formula, system, functional, remark, thermodynamic charge-state transition energy (+1/-1) measured from the valence band top of amorphous HfO2 [eV]
an O vacancy with added N near the interface of amorphous HfO2 on amorphous SiO2, 2.7 Å into the amorphous HfO2 from interface 1, TASK, one site in one model; the same calculation in HSE06 missed its lab check, 1.44